{"compound": "O3 adsorbed on amorphous SiO2 with 4.1 F per nm²", "system": "coverage 0.69 per nm², intact", "method": "rev-vdW-DF2//r²SCAN+rVV10", "remark": "not checked against measurements; one small patch, and a learned potential made the glass; the surface is metastable, as it has a lower form", "ΔE_ads (negative means binding) [eV]": -0.29}
{"compound": "hydrogen-covered Si0.75Ge0.25 (001) surface with 2×1 periodicity, apart from the reaction site, with in-plane lattice constrained to silicon (ε = −1.0%)", "system": "reaction Cl* + H* → HCl(g) (recombinative desorption) at the two atoms of one dimer (Si-Cl and Si-H), surface supercell of 2.36 nm²", "method": "transition-state theory on HSE06-D3(BJ)//r²SCAN+rVV10", "remark": "r2SCAN+rVV10 missed its lab check on barriers; one random arrangement of the alloy; the products lie above the transition state; the saddle may be that of another motion", "log10 of the rate constant in s⁻¹ at 400 °C": -5.5, "log10 of the rate constant in s⁻¹ at 600 °C": -0.8, "log10 of the rate constant in s⁻¹ at 800 °C": 2.1, "log10 of the rate constant in s⁻¹ at 1000 °C": 4.1}
{"compound": "InGaZnO4 (amorphous, low density, 5.24 g/cm³)", "system": "Zn atom (bonded to 4 O; to 5 O without the defect; 3.66 Å from the defect) at an O vacancy (charge 0; the missing O was bonded to 1 In, 1 Ga and 1 Zn; nearest metals Ga at 1.5 Å, In at 1.9 Å, Zn at 3.0 Å, Zn at 3.4 Å and Zn at 3.7 Å)", "method": "r²SCAN", "remark": "such values missed their lab check; a learned potential made the glass", "electric quadrupole interaction constant C_Q(⁶⁷Zn) [MHz]": -20.6, "asymmetry parameter of the nuclear quadrupole interaction": 0.70}
{"compound": "bare amorphous HfO2 surface", "system": "reaction Hf(tfac)3* + Htfac(g) → Hf(tfac)4* + H* (on O) (tfac = trifluoroacetylacetonate) at a top Hf atom (originally bonded to 5 O), cell area 1.19 nm²", "method": "ωB97M-V//r²SCAN+rVV10", "remark": "not checked against measurements; a state may be metastable; crowded by its periodic images; one patch of a glass that a learned potential made", "reaction energy of the ligand's uptake [eV]": -0.78}
{"compound": "gaseous Co(CO)3", "system": "name: tricarbonylcobalt", "method": "binary-encounter-Bethe (BEB) theory on Hartree-Fock orbitals with an ωB97M-V threshold", "remark": "not checked against measurements; Hartree-Fock's electronic state may differ from DFT's", "50 eV total electron ionisation (EI) cross-section [Å²]": 8.62, "70 eV total electron ionisation (EI) cross-section [Å²]": 9.86, "100 eV total electron ionisation (EI) cross-section [Å²]": 10.3, "200 eV total electron ionisation (EI) cross-section [Å²]": 9.26, "500 eV total electron ionisation (EI) cross-section [Å²]": 6.08, "1000 eV total electron ionisation (EI) cross-section [Å²]": 3.87}
{"compound": "W", "space_group": "Im-3m", "system": "substitutional Ag impurity", "method": "PBEsol on r²SCAN geometries", "remark": "not checked against measurements", "solution energy of Ag relative to bulk Ag [eV]": 2.33}
{"compound": "Cd diffusion within the Σ5 symmetric tilt grain boundary with (310) boundary plane and [001] tilt axis in fcc Cu", "method": "PBEsol", "remark": "the same calculation in r2SCAN missed its lab check", "E_seg relative to the most stable bulk Cu site (negative = bound) [eV]": -1.01}
{"compound": "gas-phase reaction CH3C(CH2)CH3 → CH3C(CH2)CH2 + H", "method": "PBE0-D3(BJ)", "reaction enthalpy Δ_rH at T = 298 K [kJ/mol]": 355.5, "ΔrS at 298 K, 1 bar [J/(mol K)]": 137}
{"compound": "gas-phase reaction Si(OH)(OtBu)3 → Si(OH)(OtBu)2 + OtBu", "method": "a collision-limit estimate on PBE0-D3(BJ)", "remark": "not checked against measurements", "log10 of the upper limit to the high-pressure-limit rate constant (s⁻¹) at 200 °C": -33.7, "log10 of the upper limit to the high-pressure-limit rate constant (s⁻¹) at 300 °C": -24.1, "log10 of the upper limit to the high-pressure-limit rate constant (s⁻¹) at 400 °C": -17.3}
{"compound": "reaction RuHCl3* + H* → RuCl3* + H2* on Al-terminated RuAl(100)", "method": "r²SCAN+rVV10//rev-vdW-DF2", "remark": "this method puts whole depositions too far uphill; a bond is so stretched that an adsorbate may be little more than its pieces", "reaction energy for separately adsorbed reactants and products [eV]": 1.28}
{"compound": "beta-Si3N4", "space_group": "P63/m", "system": "Rh on Si's site", "method": "HSE06", "d_min(Rh–N), q = +1 [Å]": 1.80, "magnitude of the Rh displacement from its lattice site for defect charge +1 [Å]": 0.23, "d_min(Rh–N), q = 0 [Å]": 1.84, "magnitude of the Rh displacement from its lattice site for defect charge 0 [Å]": 0.32, "d_min(Rh–N), q = -1 [Å]": 1.91, "magnitude of the Rh displacement from its lattice site for defect charge -1 [Å]": 0.28}
{"compound": "Zr5Sn3", "space_group": "P63/mcm", "system": "r2SCAN-optimized geometry", "method": "HSE06 + Boltzmann transport with a constant relaxation time", "remark": "the same calculation in r2SCAN missed its lab check on Hall coefficients for a constant mean free path; a component's sign depends on the scattering that is assumed", "weak-field ordinary Hall coefficient at 295 K with the magnetic field along the a axis [×10⁻¹⁰ m³/C]": 3.12, "R_H (ordinary, B → 0, B ∥ c, T = 295 K, negative if electron-like) [×10⁻¹⁰ m³/C]": 17.6, "ordinary R_H at 295 K (low-field limit, directional average, negative if electron-like) [×10⁻¹⁰ m³/C]": 7.94}
{"compound": "a 5-atom Cu cluster on Rh(111)", "system": "lowest form found, unreacted with the surface", "method": "r²SCAN+rVV10", "remark": "this method missed its lab check; the slab's magnetism may be an artefact", "binding energy per atom relative to isolated adatoms (positive = bound) [eV]": 0.39, "energy required to detach a single atom from the cluster onto the bare surface as an isolated adatom [eV]": 0.61, "excess energy per atom relative to the bulk metal [eV]": 0.30, "cohesive energy per atom of the adsorbed cluster, including its bonding to the surface, vs. free atoms (positive = bound) [eV]": 3.84, "fragmentation energy into adsorbed clusters of 3 and 2 atoms [eV]": 0.84}
{"compound": "gaseous GaC4Cl2H10NO in the saturated vapor over solid Ga2(dmae)2Cl4", "system": "molecular crystal, space group P21/c, 2 formula units per primitive cell", "method": "r²SCAN-D4//rev-vdW-DF2", "remark": "the same calculation in rev-vdW-DF2 missed its lab check on differences between like compounds; melting and decomposition are ignored; this method overstates metal-organics' vapor pressures, on average over tenfold", "vapor mole fraction y_i at P_sat = 1 Torr": 0.15}
{"compound": "elementary step NH3* + I* → NH2* + HI* on Mo(321)", "method": "optB88-vdW//rev-vdW-DF2", "remark": "the same calculation in rev-vdW-DF2 missed its lab check", "ΔE‡ from the separately adsorbed reactants [eV]": 1.46}
{"compound": "amorphous indium gallium zinc oxide with an atomic ratio of In:Ga:Zn = 2:1:3", "system": "Zn atom (bonded to 4 O; 3.81 Å from the defect) at an O vacancy holding one H (charge +1; as H on metal; the missing O was bonded to 1 In, 2 Ga and 1 Zn; nearest metals Ga at 1.8 Å, Zn at 2.0 Å, Ga at 2.3 Å, In at 2.6 Å and In at 3.3 Å)", "method": "HSE06 on r²SCAN geometries", "remark": "such values missed their lab check; a learned potential made the glass", "electric quadrupole interaction constant C_Q(⁶⁷Zn) [MHz]": 17.7}
{"compound": "heavily gallium-doped 3C-SiC (F-43m) with 0.926% carbon-site substitution (4.5×10²⁰ cm⁻³)", "system": "periodic impurity array (q = 0), undoped r2SCAN latt. params., site sym. -43m", "method": "r²SCAN", "remark": "not checked against measurements", "mean radius R_1 of the first coordination shell of Ga [Å]": 2.172, "off-site displacement of the gallium atom [Å]": 0.00, "M_tot per dopant [μB]": 1, "mean bond distance between the atom to be replaced and its first neighbours in the perfect host crystal [Å]": 1.887}
{"compound": "H interstitial at Si3N4/polar Al0.25Ga0.75N interfaces", "system": "1.7 Å into the amorphous Si3N4 from interface 1, the metal face, (0001), of Al0.25Ga0.75N against Si3N4, bonded to 1 N at charge +1, bonded to 1 Ga at charge -1", "method": "HSE06", "remark": "one site in one model; shallow levels aren't counted; the defect moves or rebonds away from this site", "energetically favoured charge state with E_F at the top of the Al0.25Ga0.75N valence band [e]": 1, "favored charge state under n-type-limit conditions, E_F = E_C of Al0.25Ga0.75N [e]": -1}
{"compound": "gallium zinc oxide (amorphous, 1 Ga per 5 Zn)", "system": "Zn atom (bonded to 4 O; to 3 O without the defect; 2.67 Å from the defect) at an O vacancy (charge +2; the missing O was bonded to 1 Ga and 2 Zn; nearest metals Zn at 2.3 Å, Zn at 2.6 Å, Zn at 2.7 Å, Zn at 2.7 Å and Ga at 3.1 Å)", "method": "r²SCAN", "remark": "such values missed their lab check; a learned potential made the glass; includes a lasting rearrangement of the glass", "electric quadrupole interaction constant C_Q(⁶⁷Zn) [MHz]": 25.3, "asymmetry parameter of the nuclear quadrupole interaction": 0.73}
{"compound": "a-SiCN:H (39 at.% H, Si36N22C28H54)", "system": "one Ar atom, one cell's bottleneck, 13 Si/10 C/3 N ring, center 1.73 Å from nearest pristine-glass atom, min. contact 2.40 Å (Ar–H)", "method": "rev-vdW-DF2 on r²SCAN+rVV10 geometries", "remark": "not checked against measurements; the glass is a bond-switching model; the top is approximate, as no saddle converged", "permeation energy barrier ΔE_perm (top of the easiest pathway through the glass, with the free gas as zero) [eV]": 0.73, "E_TS − E_min for diffusion (TS: highest point of the easiest path through the glass, min: lowest-energy site) [eV]": 0.94}
{"compound": "TaB2", "space_group": "P6/mmm", "system": "interstitial H, under 1 bar of H2, if no compound forms", "method": "r²SCAN+rVV10 on rescaled r²SCAN geometries", "remark": "not checked against measurements; the real crystal is probably full of vacancies, unlike this ideal one", "log₁₀ solubility of H (H/host atomic ratio) at 100 °C": -39.8, "log₁₀ solubility of H (H/host atomic ratio) at 400 °C": -23.6, "log₁₀ solubility of H (H/host atomic ratio) at 800 °C": -16.2}
{"compound": "clean Ru(0001)", "system": "reaction HfCp(NMe2)3 → Hf(C5H5)(NMe2)2* + NMe2* (HfCp(NMe2)3 = (cyclopentadienyl)tris(dimethylamido)hafnium) at a full inhibitor layer of butanoic acid (bound by nPrCOOH → C4H7O2* + ½ H2; 6.3 per nm²), less one molecule per cell,, 10 Pa gas pressure, 1.57 nm² cell", "method": "transition-state theory on r²SCAN+rVV10", "remark": "not checked against measurements; from a constrained structure, not a true saddle; with estimated vibrations", "log10 of the pre-exponential factor for the reaction from the adsorbed state in s⁻¹ at 250 °C": 8.4, "decadic logarithm of the rate coefficient in s⁻¹ for reaction out of the adsorbed state at 250 °C": -46.5}
{"compound": "CH3CH(CH3)NCHCHNC(CH2)CH3 adsorbed on Ni/Si-terminated NiSi(111)", "method": "rev-vdW-DF2", "d(C_ads–Si_surf), shortest [Å]": 1.92, "d(N_ads–Si_surf), shortest [Å]": 1.77, "length of the longest C-C bond within the adsorbed species [Å]": 1.55, "longest C-N bond length in the adsorbate [Å]": 1.51}
{"compound": "reaction Ni(CH2CHCH2)(Cp)* + H* → Ni(CH2CHCH2)* + CpH* on Ni-terminated δ-Ni2Si(100) (axes b < a < c)", "method": "harmonic transition-state theory on rev-vdW-DF2", "remark": "this method missed its lab check on barriers", "log10(k_f/s⁻¹) at 200 °C, per site at unit coverages": 6.1, "log10(k_f/s⁻¹) at 300 °C, per site at unit coverages": 7.2, "log10(k_f/s⁻¹) at 400 °C, per site at unit coverages": 8.0, "log10 of the reverse rate coefficient in s⁻¹ per surface site at 300 °C, for unit coverages of the reacting species": 4.4}